{"formula": "Pt4Br7F9", "sg": "P2, #3", "xc": "HSE06", "calculated bandgap energy [eV]": 2.20}